Relaxed structures from a DFT study of the etch step (*Ge)2Ge(OH)2 + H2O(g) + H2O(g) → (*Ge)Ge(OH)3 + *GeH + H2O(g) (H2O breaking the Ge-Ge back bond, with a second H2O as the proton's relay; once the site has reacted with 1 H2O) on Ge(100)-(2×1), with one H on each dimer atom

They can include metastable forms, forms that only their symmetry keeps from distorting, and reference structures, such as a clean host or a free molecule. Many lattices were held, and may come from another functional. Learned potentials proposed many of the starting structures, and made any amorphous part.

A slab (56 Ge, 30 H and 4 O atoms), relaxed in r2SCAN+rVV10 with the first 32 atoms held:
90
Lattice="11.3135 0 0 0 11.3135 0 0 0 25" pbc="T T F"
H 3.677 0.849 6.007
H 9.331 0.846 6
H 4.808 1.98 6.007
H 10.467 1.982 6
H 0.846 3.674 6
H 6.505 3.677 6.007
H 1.982 4.811 6
H 7.637 4.808 6.007
H 3.674 6.503 6
H 9.334 6.505 6.007
H 4.811 7.639 6
H 10.465 7.637 6.007
H 0.849 9.334 6.007
H 6.503 9.331 6
H 1.98 10.465 6.007
H 7.639 10.467 6
Ge 2.828 0 6.937
Ge 8.485 0 6.937
Ge 0 2.828 6.937
Ge 5.657 2.828 6.937
Ge 2.828 5.657 6.937
Ge 8.485 5.657 6.937
Ge 0 8.485 6.937
Ge 5.657 8.485 6.937
Ge 1.414 1.414 8.352
Ge 7.071 1.414 8.352
Ge 4.243 4.243 8.352
Ge 9.899 4.243 8.352
Ge 1.414 7.071 8.352
Ge 7.071 7.071 8.352
Ge 4.243 9.899 8.352
Ge 9.899 9.899 8.352
Ge 11.293 0.023 9.763
Ge 2.828 2.842 9.762
Ge 8.514 2.807 9.766
Ge 11.306 5.644 9.757
Ge 5.632 5.686 9.767
Ge 2.86 8.462 9.76
Ge 8.467 8.485 9.77
Ge 5.677 11.294 9.76
Ge 4.271 1.422 11.125
Ge 7.083 4.26 11.096
Ge 9.868 7.04 11.147
Ge 1.424 9.898 11.082
Ge 1.407 4.248 11.196
Ge 7.063 9.883 11.232
Ge 9.901 1.417 11.266
Ge 4.251 7.083 11.275
Ge 0.01 8.478 12.442
Ge 5.713 2.85 12.492
Ge 2.836 11.311 12.464
Ge 8.434 5.633 12.568
Ge 0.035 2.856 12.684
Ge 2.771 5.669 12.664
Ge 5.671 8.503 12.747
Ge 8.47 11.279 12.682
Ge 4.218 4.135 13.921
Ge 1.48 1.333 13.998
Ge 7.02 1.452 14.024
Ge 9.887 4.319 14.036
Ge 1.33 7.159 14.023
Ge 9.973 9.803 13.969
Ge 4.16 9.987 14.042
Ge 7.162 7.059 14.126
Ge 0.5 10.786 15.241
Ge 5.117 0.551 15.292
Ge 3.33 2.299 15.265
Ge 5.546 5.612 15.309
Ge 10.797 6.207 15.322
Ge 2.277 9.036 15.281
Ge 8.665 2.675 15.356
Ge 9.063 8.001 15.354
H 9.69 1.612 15.811
O 4.418 6.828 16.056
H 2.961 2.734 16.702
H 8.1 3.263 16.669
H 6.397 3.9 16.69
H 3.845 6.388 16.698
H 8.841 8.591 16.747
H 0.109 11.168 16.687
H 5.48 0.237 16.762
O 5.93 4.732 16.844
H 11.21 5.815 16.756
H 5.363 8.134 16.807
H 2.589 8.716 16.761
O 6.101 8.704 17.108
H 5.698 9.4 17.635
H 7.232 5.798 17.686
O 7.898 6.499 17.77
H 7.368 7.313 17.762

A slab (56 Ge, 28 H and 3 O atoms), relaxed in r2SCAN+rVV10 with the first 32 atoms held:
87
Lattice="11.3135 0 0 0 11.3135 0 0 0 25" pbc="T T F"
H 3.677 0.849 6.007
H 9.331 0.846 6
H 4.808 1.98 6.007
H 10.467 1.982 6
H 0.846 3.674 6
H 6.505 3.677 6.007
H 1.982 4.811 6
H 7.637 4.808 6.007
H 3.674 6.503 6
H 9.334 6.505 6.007
H 4.811 7.639 6
H 10.465 7.637 6.007
H 0.849 9.334 6.007
H 6.503 9.331 6
H 1.98 10.465 6.007
H 7.639 10.467 6
Ge 2.828 0 6.937
Ge 8.485 0 6.937
Ge 0 2.828 6.937
Ge 5.657 2.828 6.937
Ge 2.828 5.657 6.937
Ge 8.485 5.657 6.937
Ge 0 8.485 6.937
Ge 5.657 8.485 6.937
Ge 1.414 1.414 8.352
Ge 7.071 1.414 8.352
Ge 4.243 4.243 8.352
Ge 9.899 4.243 8.352
Ge 1.414 7.071 8.352
Ge 7.071 7.071 8.352
Ge 4.243 9.899 8.352
Ge 9.899 9.899 8.352
Ge 0.016 5.637 9.742
Ge 5.667 0.005 9.784
Ge 11.291 0.02 9.761
Ge 2.833 2.843 9.769
Ge 8.506 2.795 9.763
Ge 5.63 5.679 9.764
Ge 2.855 8.454 9.759
Ge 8.462 8.499 9.764
Ge 7.087 4.258 11.09
Ge 9.912 7.063 11.091
Ge 1.425 9.899 11.081
Ge 4.285 1.478 11.179
Ge 1.401 4.233 11.205
Ge 7.045 9.879 11.243
Ge 9.887 1.398 11.263
Ge 4.231 7.057 11.269
Ge 8.514 5.632 12.459
Ge 0.002 8.489 12.453
Ge 2.847 11.304 12.45
Ge 5.737 2.922 12.591
Ge 0.017 2.831 12.677
Ge 2.757 5.65 12.686
Ge 5.646 8.473 12.727
Ge 8.447 11.281 12.702
Ge 1.448 1.286 13.97
Ge 4.164 4.161 14.049
Ge 9.865 4.295 14.002
Ge 7.205 7.016 13.958
Ge 1.316 7.151 14.023
Ge 9.943 9.793 14.002
Ge 4.157 9.968 14.028
Ge 7.03 1.464 14.073
H 6.501 5.905 14.754
Ge 5.117 0.517 15.295
Ge 3.283 2.218 15.253
Ge 10.788 6.171 15.288
Ge 9.016 7.932 15.287
Ge 2.257 9.035 15.264
Ge 0.474 10.775 15.252
Ge 8.546 2.815 15.418
H 9.545 1.853 16.104
Ge 4.53 5.481 16.064
O 4.965 7.215 16.142
H 7.792 3.596 16.502
H 4.256 7.666 16.624
H 2.896 2.604 16.706
H 11.163 5.792 16.738
H 8.611 8.323 16.725
H 2.592 8.698 16.741
H 0.119 11.179 16.701
H 5.452 0.153 16.76
O 2.906 5.632 16.827
H 2.537 4.769 17.051
O 5.602 4.581 17.171
H 5.812 5.113 17.948

A slab (56 Ge, 28 H and 3 O atoms), relaxed in r2SCAN+rVV10 with the first 32 atoms held:
87
Lattice="11.3135 0 0 0 11.3135 0 0 0 25" pbc="T T F"
H 3.677 0.849 6.007
H 9.331 0.846 6
H 4.808 1.98 6.007
H 10.467 1.982 6
H 0.846 3.674 6
H 6.505 3.677 6.007
H 1.982 4.811 6
H 7.637 4.808 6.007
H 3.674 6.503 6
H 9.334 6.505 6.007
H 4.811 7.639 6
H 10.465 7.637 6.007
H 0.849 9.334 6.007
H 6.503 9.331 6
H 1.98 10.465 6.007
H 7.639 10.467 6
Ge 2.828 0 6.937
Ge 8.485 0 6.937
Ge 0 2.828 6.937
Ge 5.657 2.828 6.937
Ge 2.828 5.657 6.937
Ge 8.485 5.657 6.937
Ge 0 8.485 6.937
Ge 5.657 8.485 6.937
Ge 1.414 1.414 8.352
Ge 7.071 1.414 8.352
Ge 4.243 4.243 8.352
Ge 9.899 4.243 8.352
Ge 1.414 7.071 8.352
Ge 7.071 7.071 8.352
Ge 4.243 9.899 8.352
Ge 9.899 9.899 8.352
Ge 5.677 11.295 9.742
Ge 11.293 0.022 9.762
Ge 8.521 2.805 9.762
Ge 2.813 2.853 9.763
Ge 11.304 5.649 9.783
Ge 5.634 5.683 9.764
Ge 2.86 8.46 9.758
Ge 8.471 8.482 9.771
Ge 4.247 1.397 11.089
Ge 7.063 4.231 11.086
Ge 1.413 9.887 11.081
Ge 1.424 4.266 11.237
Ge 9.836 7.03 11.185
Ge 7.08 9.911 11.208
Ge 9.913 1.423 11.265
Ge 4.258 7.085 11.267
Ge 5.704 2.781 12.445
Ge 0.017 8.463 12.457
Ge 2.82 11.311 12.454
Ge 8.389 5.58 12.599
Ge 0.026 2.866 12.703
Ge 2.83 5.67 12.712
Ge 5.666 8.554 12.693
Ge 8.488 11.288 12.684
Ge 4.295 4.091 13.905
Ge 1.508 1.366 14.001
Ge 7.025 1.441 14.011
Ge 1.35 7.153 14.043
Ge 10.032 9.857 13.977
Ge 4.157 9.996 14.022
Ge 9.849 4.286 14.075
Ge 7.156 7.153 14.063
H 5.364 4.828 14.741
Ge 5.142 0.524 15.287
Ge 3.38 2.293 15.264
Ge 10.791 6.201 15.297
Ge 9.095 8.037 15.274
Ge 2.288 9.044 15.288
Ge 0.544 10.83 15.256
Ge 8.476 2.793 15.424
Ge 5.874 6.845 16.116
H 9.413 1.818 16.172
H 3.972 5.523 16.34
O 4.128 6.475 16.313
H 7.66 3.58 16.462
H 5.5 0.165 16.745
H 3.003 2.737 16.699
H 8.716 8.416 16.719
H 0.131 11.202 16.699
H 11.161 5.847 16.756
O 5.841 8.514 16.765
H 2.635 8.739 16.763
H 4.945 8.706 17.071
O 6.801 5.82 17.248
H 6.672 6.125 18.154

A slab (56 Ge, 28 H and 3 O atoms), relaxed in r2SCAN+rVV10 with the first 32 atoms held:
87
Lattice="11.3135 0 0 0 11.3135 0 0 0 25" pbc="T T F"
H 3.677 0.849 6.007
H 9.331 0.846 6
H 4.808 1.98 6.007
H 10.467 1.982 6
H 0.846 3.674 6
H 6.505 3.677 6.007
H 1.982 4.811 6
H 7.637 4.808 6.007
H 3.674 6.503 6
H 9.334 6.505 6.007
H 4.811 7.639 6
H 10.465 7.637 6.007
H 0.849 9.334 6.007
H 6.503 9.331 6
H 1.98 10.465 6.007
H 7.639 10.467 6
Ge 2.828 0 6.937
Ge 8.485 0 6.937
Ge 0 2.828 6.937
Ge 5.657 2.828 6.937
Ge 2.828 5.657 6.937
Ge 8.485 5.657 6.937
Ge 0 8.485 6.937
Ge 5.657 8.485 6.937
Ge 1.414 1.414 8.352
Ge 7.071 1.414 8.352
Ge 4.243 4.243 8.352
Ge 9.899 4.243 8.352
Ge 1.414 7.071 8.352
Ge 7.071 7.071 8.352
Ge 4.243 9.899 8.352
Ge 9.899 9.899 8.352
Ge 0.016 5.637 9.742
Ge 5.667 0.005 9.784
Ge 11.29 0.02 9.761
Ge 2.832 2.843 9.769
Ge 8.506 2.796 9.763
Ge 5.63 5.68 9.764
Ge 2.854 8.454 9.759
Ge 8.462 8.499 9.764
Ge 7.086 4.258 11.09
Ge 9.912 7.063 11.091
Ge 1.424 9.899 11.081
Ge 4.284 1.478 11.179
Ge 1.401 4.233 11.205
Ge 7.045 9.879 11.243
Ge 9.887 1.398 11.263
Ge 4.231 7.057 11.269
Ge 8.514 5.633 12.459
Ge 0.001 8.489 12.453
Ge 2.846 11.304 12.45
Ge 5.735 2.922 12.591
Ge 0.017 2.831 12.677
Ge 2.756 5.651 12.686
Ge 5.646 8.472 12.727
Ge 8.447 11.281 12.702
Ge 1.447 1.286 13.97
Ge 4.163 4.162 14.05
Ge 9.864 4.295 14.002
Ge 7.205 7.015 13.958
Ge 1.315 7.151 14.024
Ge 9.941 9.793 14.002
Ge 4.156 9.967 14.028
Ge 7.029 1.465 14.071
H 6.5 5.903 14.753
Ge 5.116 0.517 15.294
Ge 3.283 2.217 15.253
Ge 10.788 6.171 15.289
Ge 9.016 7.931 15.288
Ge 2.257 9.035 15.265
Ge 0.472 10.775 15.253
Ge 8.544 2.817 15.417
H 9.541 1.856 16.105
Ge 4.532 5.48 16.067
O 4.967 7.214 16.143
H 7.787 3.599 16.499
H 4.259 7.666 16.625
H 2.897 2.603 16.706
H 11.163 5.791 16.738
H 8.61 8.323 16.726
H 2.592 8.698 16.742
H 0.117 11.179 16.702
H 5.453 0.154 16.758
O 2.909 5.631 16.832
H 2.543 4.77 17.062
O 5.606 4.582 17.173
H 5.831 5.122 17.941

A slab (56 Ge, 28 H and 3 O atoms), relaxed in r2SCAN+rVV10 with the first 32 atoms held:
87
Lattice="11.3135 0 0 0 11.3135 0 0 0 25" pbc="T T F"
H 3.677 0.849 6.007
H 9.331 0.846 6
H 4.808 1.98 6.007
H 10.467 1.982 6
H 0.846 3.674 6
H 6.505 3.677 6.007
H 1.982 4.811 6
H 7.637 4.808 6.007
H 3.674 6.503 6
H 9.334 6.505 6.007
H 4.811 7.639 6
H 10.465 7.637 6.007
H 0.849 9.334 6.007
H 6.503 9.331 6
H 1.98 10.465 6.007
H 7.639 10.467 6
Ge 2.828 0 6.937
Ge 8.485 0 6.937
Ge 0 2.828 6.937
Ge 5.657 2.828 6.937
Ge 2.828 5.657 6.937
Ge 8.485 5.657 6.937
Ge 0 8.485 6.937
Ge 5.657 8.485 6.937
Ge 1.414 1.414 8.352
Ge 7.071 1.414 8.352
Ge 4.243 4.243 8.352
Ge 9.899 4.243 8.352
Ge 1.414 7.071 8.352
Ge 7.071 7.071 8.352
Ge 4.243 9.899 8.352
Ge 9.899 9.899 8.352
Ge 5.675 11.297 9.742
Ge 11.294 0.022 9.76
Ge 8.519 2.806 9.763
Ge 2.813 2.852 9.763
Ge 11.308 5.646 9.785
Ge 5.634 5.684 9.765
Ge 2.861 8.458 9.76
Ge 8.469 8.483 9.769
Ge 4.244 1.397 11.09
Ge 7.056 4.226 11.089
Ge 1.415 9.889 11.081
Ge 1.438 4.271 11.244
Ge 9.836 7.031 11.177
Ge 7.076 9.909 11.207
Ge 9.915 1.424 11.262
Ge 4.259 7.083 11.272
Ge 0.01 8.467 12.45
Ge 5.674 2.799 12.451
Ge 2.823 11.309 12.458
Ge 8.385 5.588 12.588
Ge 0.035 2.862 12.697
Ge 2.845 5.669 12.732
Ge 5.661 8.556 12.696
Ge 8.485 11.29 12.676
Ge 1.518 1.371 14.005
Ge 7.001 1.434 13.99
Ge 4.302 4.106 13.96
Ge 1.351 7.163 14.028
Ge 10.029 9.864 13.972
Ge 4.157 9.995 14.033
Ge 9.861 4.3 14.055
Ge 7.147 7.146 14.065
H 5.425 4.801 14.753
Ge 5.136 0.523 15.298
Ge 3.38 2.299 15.292
Ge 10.801 6.206 15.292
Ge 9.094 8.032 15.257
Ge 2.277 9.054 15.281
Ge 0.538 10.839 15.255
Ge 8.477 2.789 15.376
O 4.087 6.421 15.998
Ge 5.833 6.808 16.101
H 9.377 1.852 16.211
H 7.627 3.571 16.409
H 5.527 0.157 16.745
H 2.989 2.709 16.728
H 3.644 6.944 16.682
H 8.727 8.413 16.712
H 0.122 11.207 16.698
H 11.166 5.852 16.752
O 5.704 8.448 16.809
H 2.6 8.731 16.76
H 6.965 5.05 17.126
O 6.611 5.901 17.418
H 6.473 8.648 17.356

A slab (56 Ge, 28 H and 3 O atoms), relaxed in r2SCAN+rVV10 with the first 32 atoms held:
87
Lattice="11.3135 0 0 0 11.3135 0 0 0 25" pbc="T T F"
H 3.677 0.848 6.007
H 9.331 0.846 6
H 4.808 1.98 6.007
H 10.467 1.982 6
H 0.846 3.674 6
H 6.505 3.677 6.007
H 1.982 4.811 6
H 7.637 4.808 6.007
H 3.674 6.503 6
H 9.334 6.505 6.007
H 4.811 7.639 6
H 10.465 7.637 6.007
H 0.848 9.334 6.007
H 6.503 9.331 6
H 1.98 10.465 6.007
H 7.639 10.467 6
Ge 2.828 0 6.937
Ge 8.485 0 6.937
Ge 0 2.828 6.937
Ge 5.657 2.828 6.937
Ge 2.828 5.657 6.937
Ge 8.485 5.657 6.937
Ge 0 8.485 6.937
Ge 5.657 8.485 6.937
Ge 1.414 1.414 8.352
Ge 7.071 1.414 8.352
Ge 4.243 4.243 8.352
Ge 9.899 4.243 8.352
Ge 1.414 7.071 8.352
Ge 7.071 7.071 8.352
Ge 4.243 9.899 8.352
Ge 9.899 9.899 8.352
Ge 5.675 11.297 9.744
Ge 11.293 0.022 9.762
Ge 8.518 2.806 9.764
Ge 2.815 2.851 9.764
Ge 11.307 5.648 9.784
Ge 5.634 5.684 9.765
Ge 2.859 8.459 9.76
Ge 8.469 8.482 9.771
Ge 4.248 1.4 11.094
Ge 7.055 4.227 11.089
Ge 1.413 9.888 11.084
Ge 1.433 4.268 11.241
Ge 9.835 7.029 11.182
Ge 7.078 9.912 11.208
Ge 9.915 1.426 11.265
Ge 4.255 7.082 11.27
Ge 5.679 2.801 12.459
Ge 0.009 8.466 12.456
Ge 2.822 11.311 12.459
Ge 8.391 5.576 12.591
Ge 0.033 2.865 12.702
Ge 2.837 5.667 12.727
Ge 5.658 8.558 12.689
Ge 8.481 11.298 12.68
Ge 1.516 1.369 14.008
Ge 7.016 1.452 14.005
Ge 4.295 4.109 13.957
Ge 7.152 7.148 14.047
Ge 1.346 7.156 14.035
Ge 10.027 9.868 13.973
Ge 4.16 9.999 14.032
Ge 9.85 4.284 14.071
H 5.405 4.812 14.757
Ge 5.141 0.53 15.294
Ge 3.378 2.3 15.292
Ge 10.794 6.197 15.296
Ge 9.094 8.031 15.252
Ge 2.277 9.055 15.275
Ge 0.535 10.838 15.261
Ge 8.496 2.773 15.418
H 9.452 1.774 16.111
O 4.104 6.348 16.15
Ge 5.838 6.78 16.064
H 7.713 3.533 16.498
H 3.658 7.058 16.635
H 5.523 0.153 16.743
H 2.989 2.711 16.729
H 8.703 8.418 16.703
H 0.127 11.197 16.708
H 11.154 5.857 16.761
O 5.686 8.408 16.818
H 2.617 8.72 16.752
H 6.549 8.782 17.03
O 6.742 5.718 17.177
H 6.232 5.549 17.978

A slab (56 Ge, 28 H and 3 O atoms), relaxed in r2SCAN+rVV10 with the first 32 atoms held:
87
Lattice="11.3135 0 0 0 11.3135 0 0 0 25" pbc="T T F"
H 3.677 0.849 6.007
H 9.331 0.846 6
H 4.808 1.98 6.007
H 10.467 1.982 6
H 0.846 3.674 6
H 6.505 3.677 6.007
H 1.982 4.811 6
H 7.637 4.808 6.007
H 3.674 6.503 6
H 9.334 6.505 6.007
H 4.811 7.639 6
H 10.465 7.637 6.007
H 0.849 9.334 6.007
H 6.503 9.331 6
H 1.98 10.465 6.007
H 7.639 10.467 6
Ge 2.828 0 6.937
Ge 8.485 0 6.937
Ge 0 2.828 6.937
Ge 5.657 2.828 6.937
Ge 2.828 5.657 6.937
Ge 8.485 5.657 6.937
Ge 0 8.485 6.937
Ge 5.657 8.485 6.937
Ge 1.414 1.414 8.352
Ge 7.071 1.414 8.352
Ge 4.243 4.243 8.352
Ge 9.899 4.243 8.352
Ge 1.414 7.071 8.352
Ge 7.071 7.071 8.352
Ge 4.243 9.899 8.352
Ge 9.899 9.899 8.352
Ge 0.016 5.639 9.742
Ge 5.666 0.006 9.784
Ge 11.291 0.02 9.761
Ge 2.831 2.844 9.769
Ge 8.507 2.795 9.764
Ge 5.63 5.68 9.764
Ge 2.855 8.455 9.759
Ge 8.462 8.498 9.764
Ge 7.087 4.259 11.089
Ge 9.913 7.064 11.093
Ge 1.425 9.9 11.081
Ge 4.284 1.48 11.179
Ge 1.4 4.235 11.205
Ge 7.046 9.88 11.241
Ge 9.888 1.398 11.266
Ge 4.232 7.059 11.269
Ge 8.515 5.631 12.46
Ge 0.003 8.49 12.455
Ge 2.845 11.307 12.451
Ge 5.737 2.923 12.589
Ge 0.017 2.832 12.679
Ge 2.756 5.652 12.685
Ge 5.646 8.476 12.727
Ge 8.447 11.28 12.703
Ge 1.444 1.286 13.973
Ge 4.165 4.161 14.045
Ge 9.864 4.295 14.007
Ge 7.205 7.017 13.956
Ge 1.315 7.15 14.027
Ge 9.943 9.793 14.003
Ge 4.155 9.969 14.028
Ge 7.026 1.462 14.069
H 6.507 5.904 14.756
Ge 5.113 0.519 15.293
Ge 3.281 2.22 15.251
Ge 10.788 6.171 15.294
Ge 9.015 7.932 15.286
Ge 2.259 9.034 15.268
Ge 0.473 10.774 15.256
Ge 8.548 2.804 15.416
H 9.547 1.836 16.09
Ge 4.535 5.478 16.059
O 4.972 7.211 16.139
H 7.798 3.575 16.511
H 4.266 7.662 16.626
H 2.9 2.61 16.704
H 11.165 5.794 16.743
H 8.603 8.324 16.722
H 2.598 8.695 16.743
H 0.112 11.186 16.701
H 5.454 0.156 16.756
O 2.903 5.628 16.806
H 2.549 4.768 17.058
O 5.597 4.583 17.179
H 5.879 5.152 17.905
